First-principles data

compound & space group & system & method & work function [eV] & lab value \\
\hline
MgAuGa & P$\bar{6}$2m & (30$\bar{3}$2)-oriented surface & r2SCAN+rVV10 & 4.01 & - \\
Pt$_{4}$Ag & I4/m & (101)-oriented surface & r²SCAN & 5.12 & - \\
MoNiB$_{2}$ & Pnma & (102)-oriented surface, nonmagnetic calculation & r²SCAN & 4.14 & - \\
Sc$_{3}$GaO & Pm$\bar{3}$m & (111)-oriented surface & r2SCAN+rVV10 & 4.09 & - \\
LaMg3 & Fm-3m & (110) surface & r2SCAN+rVV10 & 3.65 & - \\
Mg2Cu & Fddd & (013) surface & r²SCAN & 3.86 & - \\
RuRh4 & I4/m & (121) surface & r²SCAN & 5.10 & - \\
Mn$_{2}$Fe$_{3}$Ge & I4$_{1}$/amd & (116)-oriented surface & r²SCAN & 4.49 & - \\
Rh$_{3}$SnBi$_{2}$ & Cmcm & (100)-oriented surface & r²SCAN & 4.55 & - \\
Nb$_{5}$GaSn$_{2}$ & I4/mcm & (411)-oriented surface & r²SCAN & 4.15 & - \\
fcc Co & - & (111)-oriented surface, nonmagnetic calculation & r2SCAN+rVV10 & 5.34 & Co (fcc, Fm-3m): work function = 5 eV \\
Hf3Zr9O4 & R32 & (10-10) surface & r²SCAN & 3.13 & - \\